According to RPBE//r²SCAN+rVV10, the reaction Ba* + F* + C2H6(g) → Ba(C2H5)* + HF(g) at a top Ba atom (originally bonded to 7 F) on (111) surface of BaF₂ (1.48 nm² surface cell) (remark: not checked against measurements) has a reaction energy of the ligand's uptake of 3.48 eV. At the DFT-r2SCAN level, Al at the coincidence interface of Cu(111) with W(110) (most stable site, one solute atom per 1.11 nm², matched at 10:8 surface cells, rotated by 5.3°, W strained by -0.3% and -2.3%) (remark: an idealized interface, with no sites tried inside the W) shows a shortest Al-Cu distance from the solute of 2.46 Å, a shortest Al-W distance from the solute of 2.69 Å, a Bader charge of the Al solute of 1.72 e and a Voronoi volume of the Al solute of 12.7 Å³. According to DFT-r2SCAN, Cl-for-Al substitution at the coincidence-site-lattice interface of IrAl(110) with O-terminated α-quartz SiO₂(0001) (solute at its lowest-energy site, one per 1.27 nm², with SiO₂ strained 1.4% and -0.6% to fit a 10:6 surface-cell match at 0° rotation) (remark: an idealized interface, with no sites tried inside the SiO2; the partner has distorted; the host has moments that may be an artifact) has a shortest Cl-Ir distance from the solute of 2.39 Å, a shortest Cl-O distance from the solute of 3.00 Å, a shortest Cl-Al distance from the solute of 3.09 Å, a shortest Cl-Si distance from the solute of 3.18 Å, a Bader charge of the Cl solute of -0.46 e and a Voronoi volume of the Cl solute of 21.0 Å³. At the HSE06-D3//r²SCAN+rVV10 level, EtOH adsorbed on diamond(111), with one H on each top C atom (molecular adsorption, coverage 1.14 nm⁻²) (remark: not checked against measurements) shows an adsorption energy (negative if bound) of -0.24 eV. At the r²SCAN+rVV10 level, a 6-atom Mn cluster on a free monolayer of MoS2, with one top S in 16 missing (lowest heaped or upright form) shows a shortest Mn-Mn distance within the cluster of 2.46 Å, a shortest distance to a surface S atom of 2.39 Å, a net Bader charge on the cluster of 2.08 e, a net Hirshfeld spin moment on the cluster of 0.3 μB and an adhesion energy against the free cluster frozen in this shape (positive if bound) of 6.99 eV. According to r²SCAN on HSE06 geometries, an Y substitutional on Al paired with a Zr substitutional on Al in wurtzite aluminum nitride (P6₃mc, No. 186) (charge 0, spin 1/2, about Cs symmetry, nucleus: Zr with 5 N at 2.05 to 2.72 Å, part of the defect and with the most spin) (remark: hardly checked against measurements for such a metal; much of the isotropic part may be the PAW potential's error; the isotropic part is numerically unsure by about 3 MHz; the orbital term is left out, and may be large; the isotropic part lacks core polarization; in a test radical the isotropic part was over 25% off the all-electron value) has an isotropic ⁹¹Zr hyperfine coupling a of 39.5 MHz. According to DFT-r2SCAN, an additional cobalt atom in the amorphous Nb₂O₅ matrix (charge state 0, averaged over cells) (remark: a learned potential made the glass; charge or spin leaves the guest in some cells) has a Bader charge of Co (at the start of migration) of 0.93 e, a net spin moment (at the start of migration) of 1 μB, a distance from Co to its nearest atom (at the start of migration) of 1.97 Å and a strain energy of the glass (at the start of migration) of 1.16 eV. At the DD-PBE0 on HSE06 geometries level, a Ga substitutional on Al paired with a La substitutional on Al in alpha-aluminum oxide (charge -1, spin 1/2, about C1 symmetry, nucleus: Al with 6 O at 1.84 to 1.98 Å, 3.67 Å from the atom with the most spin) (remark: this charge is never the stable one; the sign means little, as η is near 1) shows a quadrupole coupling eQVzz/h of ²⁷Al of -2.85 MHz. According to DFT-r2SCAN, a Cr substitutional on Ga in GaAl₃P₄ (P-43m, No. 215) (atomically ordered alloy) has a Bader charge of the Cr atom (defect charge +1) of 1.14 e, a Bader charge of the Cr atom (defect charge 0) of 1.13 e, a Bader charge of the Cr atom (defect charge -1) of 1.02 e and a Bader charge of the Cr atom (defect charge -2) of 0.83 e. According to harmonic transition-state theory on RPBE//rev-vdW-DF2, the reaction Mo(CH2CHCH2)Cp(CO)2* → MoCp(CO)2* + CH2CHCH2* on Mo(110) precovered with 9.1 NH per nm² (surface cell area 1.75 nm²) (remark: the layer has a lower arrangement that the search missed; the layer rearranges into a higher form than its reference, and a lower one may exist; the barrier may be far too high, as the top wasn't joined to the reactant; no saddle, as the path falls straight to the products; may be too fast, as any rise to the separated fragments isn't counted) has a log10 of the reaction probability per collision from the gas (300 °C, if the layer doesn't block it) of -16.3. At the DFT-PBEsol level, Cu segregated to the coincidence interface between Mo(110) and Ti(0001) (1 solute per 1.05 nm², 15:14 surface unit cell match, twist angle 0.4°, Ti strain 1.4% and -0.6%) (remark: not checked against measurements; an idealized interface, with no sites tried inside the Ti; the partner has distorted; may depend strongly on the coverage) shows a segregation energy from a substitutional site in bulk Mo (negative if bound) (most stable site) of -1.64 eV. According to r²SCAN+rVV10, the band of the bend of CH bonded to two C (the 2nd highest in wavenumber of 3 such; one mode per cell) at the reacting site after the step aniline → NHPh* + H* (aniline dissociates at a bond to H) on clean Co(0001) surface (cell area 0.8 nm²) (remark: the product may have lower forms) has a share of the named motion in the band of 67 %. According to RPBE on rescaled r²SCAN geometries, cleavage on the (001) plane of Rh2Si (Pnma) (Co2Si-type structure, axes b < a < c, cut between atomic planes 0.80 Å apart, with Rh outermost on both sides) (remark: not checked against measurements; may be of another magnetic state) has a relaxed work of separation (both faces together, in the 1×1 cell) of 3.67 J/m², a rigid work of separation (both faces together, unrelaxed) of 3.92 J/m² and a peak traction (in rigid separation, estimated at r2SCAN's peak opening) of 25.7 GPa. According to DFT-r2SCAN, interstitial Zn at the perfect screw dislocation in silicon (Fd-3m, No. 227) (Burgers vector 1/2⟨110⟩, line along ⟨110⟩, core structure: glide set, reconstructed with a double period, one defect per 15.4 Å of line) has a distance from Zn to its nearest atom (in the bulk, charge +1) of 2.46 Å, a Löwdin charge of Zn (in the bulk, charge +1) of 1.24 e and a Hirshfeld moment of Zn (in the bulk, charge +1) of 0.15 μB. According to DFT-r2SCAN, a free-standing 1.12 nm thick (101) film of dimolybdenum nitride (I4₁/amd, No. 141) (18-atomic-layer slab, Mo-terminated on both sides, unrelaxed spacing of 0.94 Å to the subsurface Mo/N layer, T = 300 K, transport along [1-1-1]) (remark: not checked against measurements) has a ballistic conductance per width (Fermi level shifted by -0.2 eV) of 5.01 G₀/nm, a ballistic conductance per width (Fermi level shifted by -0.1 eV) of 4.93 G₀/nm, a ballistic conductance per width (Fermi level shifted by +0.1 eV) of 5.94 G₀/nm and a ballistic conductance per width (Fermi level shifted by +0.2 eV) of 6.96 G₀/nm. According to DFT-PBEsol, a cluster of 5 Ag atoms on the bare RuAl(110) surface (lowest-energy 2D structure, lying flat) has a shortest Ag-Ag distance within the cluster of 2.83 Å, a shortest distance to a surface Al atom of 2.59 Å, a net Bader charge on the cluster of -0.95 e, a net Hirshfeld spin moment on the cluster of 0.0 μB and an adhesion energy against the free cluster frozen in this shape (positive if bound) of 8.45 eV.